First-principles data

hexagonal NiSe | r2SCAN meta-GGA | E_form -0.27 eV/atom; vs observed: NiSe (phase not stated): formation enthalpy -14.1 kcal/mol (298 K)
tetragonal ordered ScBiTe0.5Se0.5 (P4mm) | MS1 (remark: doubtful: it includes the strain energy of another functional's geometry) | E_form -0.87 eV/atom